Simulation summary

Ni segregated at the Σ9 (221)[1-10] symmetric tilt grain boundary in fcc Ag, substituting for Ag 2.5 Å from the boundary plane, one solute atom per 0.76 nm²; r²SCAN (remark: this method missed its lab check); solute binding energy relative to a substitutional site in bulk Ag, negative if bound: 0.06 eV